Computed values

Mg3Sb2 in Pn-3m by PBE+D3(BJ) => calculated E_g^dir 0.388 eV
Zn3Pt3Si2 in Pmmm by PBEsol => lattice parameter a 3.917 Å, lattice parameter b 3.989 Å, c-axis lattice parameter 7.147 Å, calculated density 12.46 g cm⁻³, ⟨d_NN⟩ 2.632 Å, shortest Si–X distance (X in the first shell) 2.613 Å